DFT results

crystal & symmetry & case & theory & computed minimum direct energy gap [eV] \\
\hline
CSe$_{2}$ & P4$_{2}$/mnm, No. 136 & at 6 GPa & LDA & 1.233 \\